Computed values

O vacancy near the interface of a-HfO₂ on ML MoS₂, 2.1 Å into the amorphous HfO2 from interface 1, total charge +1, reaction: H in the O vacancy → the vacancy + H on a nearby anion
functional: HISS + transition-state theory with a kT/h prefactor
remark: one path at one site in one model; the path may cross electronic states; may include a change elsewhere in the stack; not checked against measurements
common logarithm of the forward rate coefficient in s⁻¹, with zero-point correction, at 125 °C: -21.0
common logarithm of the forward rate coefficient in s⁻¹, with zero-point correction, at 400 °C: -6.9

hexagonal silicon carbide (No. 186), O on C's site at the C core of the basal 90° Shockley partial, 4H polytype, Burgers vector 1/3⟨1-100⟩, line along ⟨11-20⟩, glide plane (0001), core structure: glide set, with the single-period reconstruction, one defect per 12.3 Å of line
functional: HSE06 on r²SCAN geometries
remark: not checked against measurements
most stable charge state at the dislocation core with the Fermi level at mid-gap: 0.00 e
thermodynamically stable defect charge state in bulk, midgap Fermi level: 2 e
charge transition level ε(+2/+1) in the bulk, relative to the VBM: 2.12 eV
charge transition level ε(+1/0) in the bulk, relative to the VBM: 2.33 eV

amorphous indium-zinc oxide (1:1 In:Zn), O atom (bonded to 3 In and 1 Zn at 1.97 to 2.28 Å), defect-free, quenched sample 6
functional: r²SCAN with semicore states
remark: such values missed their lab check; a learned potential made the glass
¹⁷O quadrupolar coupling constant C_Q: -2.73 MHz

amorphous phase of In-Ga-Zn-O with 2:1:3 cation stoichiometry, nearest metal to an H on metal at an O vacancy holding two H (charge 0)
functional: HSE06 on r²SCAN geometries
remark: such values missed their lab check; a learned potential made the glass
⁶⁷Zn nuclear quadrupole coupling constant C_Q (mean absolute value, 6 sites with Zn in that position): 29.1 MHz
⁶⁷Zn C_Q magnitude (min of 6 Zn sites): 11.1 MHz
max abs(C_Q) of ⁶⁷Zn over 6 sites where the atom is Zn: 58.5 MHz
1σ scatter of absolute ⁶⁷Zn C_Q values over 6 sites occupied by Zn: 15.8 MHz

TiSi2 (Cmcm), free-standing 4.96 nm thick (010) film, 36 atomic layers, both faces Si-terminated and cut 1.99 Å above the next Ti layer
functional: RPBE on rescaled r²SCAN geometries
density of states at the Fermi level: 0.330 states/(eV atom)

amorphous Ga-Zn oxide (Ga:Zn = 1:2), Ga atom (bonded to 4 O; 3.35 Å from the defect) at an O vacancy holding one H (charge -1; as H on metal; the missing O was bonded to 1 Ga and 3 Zn; nearest metals Ga at 1.7 Å, Zn at 1.9 Å, Zn at 2.1 Å, Zn at 2.3 Å and Ga at 3.5 Å)
functional: DFT (r2SCAN)
remark: not checked against measurements; a learned potential made the glass; metals trap two of the electrons, and in HSE06 such forms are almost never as stable as charge +1; without the cell's charged background, about 0.2 eV higher per unit of positive charge; with the core hole its sign may differ
initial-state Ga 1s binding energy relative to the average for gallium in the defect-free film: 0.11 eV
initial-state Ga 1s core-level shift (CLS) from the same atom's binding energy in the pristine structure: -0.19 eV

metal-insulator-metal stack (monoclinic HfO₂(010), Mo(110) electrodes, O excess of 5.6 atoms/nm²), Hf atom (bonded to 1 H at 1.98 Å and 6 O at 2.06 to 2.29 Å; bonded to the added H; 2.7 Å into the monoclinic HfO2(010) from the electrode's outer plane) at interstitial H (1.6 Å into the monoclinic HfO2(010) from the electrode's outer plane) in a stack
functional: LAK ΔSCF on r²SCAN geometries
remark: atoms' shifts narrowly missed their lab check; one small model of the interface; the oxide's binding energies are probably too high
E_B^F(Hf 4f, solid) − E_B^V(Hf 4f, HfF₄ gas): -8.98 eV

α-cristobalite SiO₂(101) slab bearing 4.9 single silanols (≡Si-OH) per square nanometer of surface, band of the symmetric Hf-O stretch of O bonded to C and Hf (mixed with the O-C stretch of CH3 bonded to O; one mode per cell) at the reacting site after the step O-Hf(OMe)3* + H2S → O-Hf(OMe)2(SH)* + MeOH (earlier: Hf(OMe)4 monomer binds at O-H and loses OMe as MeOH), 1.6 nm² cell
functional: DFT-PBEsol
remark: not checked against measurements; the product may have lower forms; less sure, as it couples to atoms that were held; rough, from few k-points
integrated IR absorption intensity per cell, summed over both in-plane polarisations: 14 km/mol

an O vacancy with added NH near the interface of amorphous Al2O3 on β-Ga2O3(-201), 1.1 Å into the amorphous Al2O3 from interface 1
functional: HISS
remark: one site in one model; a lower structure may be missing; the passivant doesn't stay bonded at the defect; its depth differs with its charge; not checked against measurements
E_b (positive if bound) relative to an isolated NH radical at fixed charge +2: 2.77 eV

amorphous In-Ga-Zn oxide (In:Ga:Zn = 2:3:1), O atom (bonded to 2 In and 1 Ga; 2.94 Å from the defect) at an O vacancy holding one H (charge +1; as H on metal; the missing O was bonded to 2 In and 2 Ga; nearest metals Ga at 1.9 Å, Ga at 2.4 Å, In at 2.4 Å, In at 2.8 Å and In at 3.4 Å)
functional: LAK on r²SCAN geometries
remark: such values missed their lab check; a learned potential made the glass
¹⁷O quadrupolar coupling constant C_Q: 4.56 MHz

[Ni(C₃H₄N₂)₂(OH)(H₂O)₃]⁺ cation in water, octahedral, triplet, ligand bound by 2 ring N, protonated at ring N ×2; ligand, in any protonation state: pyrazole
functional: B3LYP-D4/C-PCM with no outer waters
bond length r(O-H) at the H bearing the most positive charge: 0.971 Å
vibrational zero-point energy: 608.1 kJ/mol
Ni coordination number: 6

short-circuited Al(111)/wurtzite AlN(0001)/Al(111) capacitor, 8 cation planes thick, fcc Al strained to fit the film, abrupt single-domain model, polarized from bottom to top, with one N vacancy in the layer of cation plane 2 from the bottom, one per 58 Å², neutral cell, planes counted from the interface that the polarization points away from
functional: r²SCAN+rVV10
remark: not checked against measurements; an electrode reconstructed
shift of the local bands in cation layer 7 caused by the defect, measured from the Fermi energy: -0.15 eV
shift of the local bands in cation layer 8 caused by the defect, measured from the Fermi energy: -0.04 eV

one bismuth atom adsorbed on the bare (001) face of β-phase Mo₂N
functional: r²SCAN+rVV10
remark: this method missed its lab check on metal adatoms; the slab's magnetism may be an artefact
energy change on adsorbing an isolated atom on the surface (negative if bound): -4.181 eV

the reaction Al(N(CH3)2)2(EtCp)* → Al(N(CH3)2)2* + (EtCp)* on Al/Ru-terminated RuAl(110)
functional: harmonic transition-state theory on RPBE//rev-vdW-DF2
remark: an adsorbate's ring lies on the surface, and has nearly left its metal
base-10 logarithm of the forward reaction rate constant in s⁻¹ at 200 °C: 6.6
base-10 logarithm of the forward reaction rate constant in s⁻¹ at 300 °C: 7.9
base-10 logarithm of the forward reaction rate constant in s⁻¹ at 400 °C: 8.8

rearranged form of fluorinated β-Ga2O3(010), with terminal F and bridging F, recoil ejection of O from the surface, kick along the outward normal to the O atom, which has 4 O-Ga bonds to the surface and lies 3.01 Å below the highest atom, 1.37 nm² cell at 0 K, one trajectory after a recoil of 11.9 eV
functional: r²SCAN molecular dynamics
force on O at 62.15 fs (positive back toward the surface): 0.21 eV/Å
force on O at 74.59 fs (positive back toward the surface): 0.14 eV/Å
force on O at 89.99 fs (positive back toward the surface): 0.12 eV/Å

Si dangling-bond defect of the N_2O≡Si type near the interface of Si₄O₅N₂ on Si(001), 1.9 Å into the amorphous Si4O5N2 from interface 1, total charge 0, reaction: Si• + HF → Si-F + H
functional: r²SCAN+rVV10
remark: one path at one site in one model; the bonds that change differ from those named; may include a change elsewhere in the stack; not checked against measurements
E(separated products) − E(separated reactants): -0.90 eV